the reaction HBr* → Br* + H* on Mo(111) by harmonic transition-state theory on optB88-vdW//rev-vdW-DF2 (remark: the same calculation in rev-vdW-DF2 missed its lab check on barriers; the saddle is mainly another motion than the bond's breaking) → log10 k<sub>f</sub>(200 °C) in s⁻¹ 12.5, log10 k<sub>f</sub>(300 °C) in s⁻¹ 12.6, log10 k<sub>f</sub>(400 °C) in s⁻¹ 12.7, log10 of the reverse reaction rate per site in s⁻¹ at unit coverages and 300 °C -9.1, common logarithm of the reaction probability per molecule striking the surface from the gas at 300 °C 0.0
bare W(110), reaction Mo(MeCp)(CO)2(NO) → Mo(MeCp)(CO)(NO)* + CO* (Mo(MeCp)(CO)2(NO) = dicarbonyl(methylcyclopentadienyl)(nitrosyl)molybdenum) at a full inhibitor layer of (dimethylamino)trimethylsilane (bound by SiMe3(NMe2) → SiC5H14N* + ½ H2; 2.0 per nm²), 1.48 nm² cell, gas at 10 Pa by transition-state theory on optB88-vdW//r²SCAN+rVV10 (remark: not checked against measurements; from a constrained structure, not a true saddle; the inhibitors move aside, over an unknown barrier; the top may be a constrained point on the way into the layer; with estimated vibrations) → Arrhenius activation energy referenced to the adsorbed state at 250 °C 0.77 eV, log10(k/s⁻¹) from the adsorbed state at 250 °C 4.6, log10 of the reaction probability at 250 °C -6.9
gas-phase dissociation SbH2(NMe2)⁻ → SbH2 + NMe2⁻ by ωB97M-V//ωB97X-D3(BJ) (remark: not checked against measurements; the ion is at best metastable) → reaction energy for dissociation at 0 K 1.32 eV
adsorbed NH<sub>2</sub>NH on Rh(111) with preadsorbed Cl at 4.0 atoms/nm², surface cell area 1.01 nm² by rev-vdW-DF2 → minimum bond length from adsorbed-species nitrogen to surface rhodium 2.07 angstrom, adsorbate N–H bond length 1.03 angstrom, d_N–N of the adsorbed species 1.44 angstrom
gaseous Ta(NMe2)2⁺, cation of: bis(dimethylamido)tantalum by ωB97M-V//ωB97X-D3(BJ) (remark: a ground state's spin is unsure; spin-contaminated) → spin multiplicity of the ground state 1
Ti(NH<sub>3</sub>)Cl<sub>2</sub>* dissociation into TiCl<sub>2</sub>* and NH<sub>3</sub>* on the N/Ti-terminated TiN(100) surface by RPBE//rev-vdW-DF2 → E<sub>TS</sub> − E<sub>IS</sub>, with the adsorbed reactant as initial state 0.41 eV
aqueous cleavage of the Sn-O bond of Sn(OH)3-OZn(OH)(H2O)2 (a cluster model of an oxide of In, Ga, Zn or Sn, such as IGZO or ITO) by acid hydrolysis with H3O⁺, reactants plus 3 explicit H2O, etchant conc. 1 M, hydrolysis route by PBE0-D3(BJ)/SMD//B3LYP-D4 (remark: this method missed its lab check; the metal has fewer neighbors than in many solids, so may react far more easily than its film; the metal may hold too few waters; ωB97M-V's barriers on metals are below measured ones; forms with a further bridge, which can be much lower, were left out) → maximum Gibbs energy rise from the reactants or any minimum to a later transition state at 25 °C 66.0 kJ/mol, log₁₀(k<sub>TST</sub>/s⁻¹) per bond (25 °C, [etchant] = 1 M) 1.2
gas-phase dissociation MgH(vinyl)⁻ → MgH⁻ + C2H3 by ωB97M-V//ωB97X-D3(BJ) (remark: not checked against measurements) → reaction energy for dissociation at 0 K 2.37 eV
atomic H adsorbed on Ru(0001) precovered with 1.3 dmpd per nm², 1.59 nm² cell, dmpd: 2,4-dimethylpentadienyl by RPBE//rev-vdW-DF2 (remark: the same calculation in rev-vdW-DF2 missed its lab check on clean surfaces; the clean surface's cell may differ in width) → weakening of adsorption relative to the clean surface (positive if weaker) 0.06 eV
gas-phase dissociation AlMe(NEt2) → Al(NEt2) + CH3 by B2GP-PLYP-D3(BJ)//ωB97X-D3(BJ) (remark: not checked against measurements) → BDE at 0 K 1.65 eV
pair of neutral V and Cd atoms in vacuum, lowest electronic state found, relative to the separated-atom limit by scalar-relativistic ωB97M-V (remark: not checked against measurements) → E<sub>int</sub> at R = 0.6 Å 1024.2 eV, E<sub>int</sub> at R = 0.7 Å 576.9 eV, E<sub>int</sub> at R = 0.8 Å 343.4 eV, E<sub>int</sub> at R = 0.9 Å 215.0 eV, E<sub>int</sub> at R = 1 Å 139.4 eV, E<sub>int</sub> at R = 1.1 Å 92.47 eV
hexagonal Laves phase Ru<sub>2</sub>Sc, single-crystalline, specularity parameter p = 0, average over crystal orientations by r²SCAN + spin-orbit coupling + a Boltzmann size-effect model (remark: not checked against measurements; its bulk resistivity comes from a calculation that missed its lab check) → ρ<sub>film</sub> (5 nm, 295 K) 86.0 micro-ohm cm, ρ<sub>film</sub> (10 nm, 295 K) 79.6 micro-ohm cm, ρ<sub>film</sub> (20 nm, 295 K) 76.6 micro-ohm cm, ρ<sub>film</sub> (50 nm, 295 K) 74.9 micro-ohm cm
MoIr3 (space group P63/mmc) by r²SCAN + spin-orbit coupling + Boltzmann transport (remark: the same calculation in r2SCAN missed its lab check) → EMFP at 295 K, ∥ a (ρλ product / phonon-limited resistivity) 5.83 nm, phonon-limited electron mean free path at 295 K along the c axis, calculated as ρλ divided by the phonon-limited resistivity 5.34 nm, current-weighted average electronic mean free path in the a direction at 295 K 6.45 nm, current-weighted electron MFP along c at 295 K 6.35 nm
tetragonal Al<sub>5</sub>Ni<sub>2</sub>Zr (space group I4/mmm, #139) by PBEsol (remark: not checked against measurements) → ħ²ω_p² (Drude, E ∥ a) 21.3 eV², squared Drude plasma frequency (ħω_p)² along c 7.89 eV²
orthorhombic Ru<sub>2</sub>Si (space group Pnma, #62), Ru–vacancy pair on the Si sublattice by r2SCAN (remark: not checked against measurements; its lowest form is Ru vacancy plus 2 × Ru on Si's site; a lower path may exist) → migration volume along a 6.9 Å3, ν<sub>0</sub> (Vineyard), a-axis hop 150 THz, absolute value of the saddle-point imaginary phonon frequency for diffusion along a 5.4 THz
amorphous HfO2 between TiN(001) electrodes with 5.2 more O per nm², Hf atom (bonded to 7 O at 2.04 to 2.25 Å; 3.4 Å into the amorphous HfO2 from the electrode's outer plane) in a stack by LAK ΔSCF on r²SCAN geometries (remark: atoms' shifts narrowly missed their lab check; one small model of the interface; the stack has a lower, rebuilt form; the oxide's binding energies are probably too high) → ΔE<sub>B</sub>(Hf 4f) relative to HfF<sub>4</sub> vapor (solid referred to the Fermi level, vapor to the vacuum level) -8.71 eV
gas-phase dissociative electron attachment e⁻ + InMe(NCO) → In(NCO) + CH3⁻ by r²SCAN-D4//ωB97X-D3(BJ) (remark: not checked against measurements) → 0 K thermochemical threshold energy 0.76 eV
non-crystalline Ga<sub>2</sub>O<sub>3</sub>, Ga atom (neighbours O at 1.92, 1.93, 1.94, 1.96 and 2.01 Å; nearest metal Ga at 2.92 Å; 5.17 Å from the defect) at an O vacancy (charge +1; the missing O was bonded to 3 Ga; nearest metals Ga at 1.9 Å, Ga at 2.4 Å, Ga at 3.0 Å, Ga at 3.2 Å and Ga at 3.7 Å) by HSE06 on r²SCAN geometries (remark: not checked against measurements; a learned potential made the glass; this method's Ga and In couplings were 30 to 70% too small in two measured radicals; the isotropic part lacks core polarization; this form is never the stable one in HSE06) → ⁶⁹Ga Fermi-contact hyperfine constant 78.7 MHz, ⁶⁹Ga principal hyperfine coupling (smallest in magnitude) 75.9 MHz, ⁶⁹Ga HFC tensor principal value of intermediate magnitude 76.4 MHz, gallium-69 principal hyperfine parameter A of largest magnitude 83.9 MHz
gaseous ZnCl(NC4H8)⁻, doublet, anion of: chloro(pyrrolidino)zinc by ωB97X-D3(BJ) → zero-point vibrational energy 3.235 eV
gaseous CF3I, name: trifluoroiodomethane by B2GP-PLYP-D3(BJ)//ωB97X-D3(BJ) (remark: not checked against measurements) → adiabatic electron affinity 1.24 eV
monoclinic ordered In<sub>0.125</sub>Al<sub>0.875</sub>N (space group Cm, #8), W<sub>Al</sub> center, ordered compound, not a random alloy, Wyckoff site 4b, 4 × N at d<sub>avg</sub> = 1.90 Å by HSE06 → highest stable charge q 3 e, lowest value of q among the stable charge states -1 e
pair of neutral V and Co atoms in vacuum, lowest electronic state identified by scalar-relativistic r²SCAN → energy of the second-lowest electron configuration found relative to the lowest at r = 0.2 Å 0.10 eV, energy of the second-lowest electron configuration found relative to the lowest at r = 0.25 Å 0.64 eV, energy of the second-lowest electron configuration found relative to the lowest at r = 0.3 Å 0.81 eV, energy of the second-lowest electron configuration found relative to the lowest at r = 0.45 Å 0.26 eV, energy of the second-lowest electron configuration found relative to the lowest at r = 0.7 Å 0.88 eV, energy of the second-lowest electron configuration found relative to the lowest at r = 0.8 Å 0.26 eV
α-cristobalite SiO<sub>2</sub>(101) slab with single (Q3) silanols at a coverage of 4.9 nm⁻², N atom (in C2H8NOSi; bonded to 2 C and Si) of the adsorbed product of the step O-SiH(NMe2)2* + H2O → O-SiH(NMe2)(OH)* + HNMe2 (earlier: SiH(NMe2)3 binds at O-H and loses NMe2 as HNMe2), at a coverage of 0.61/nm² by HSE06 ΔSCF on r²SCAN+rVV10 geometries (remark: not checked against measurements; the product may have lower forms) → E<sub>B</sub>(N 1s) − E<sub>B</sub>(N 1s, N bonded to 2 C and Si in gas-phase SiH(NMe2)3) 0.47 eV
gaseous PtCl2(CO)⁻, doublet, anion of: carbonyldichloroplatinum by ωB97X-D3(BJ) → zero-point vibrational energy 0.276 eV, harmonic wavenumber of the lowest-frequency vibration 78 cm⁻¹, maximum harmonic vibrational wavenumber 2094 cm⁻¹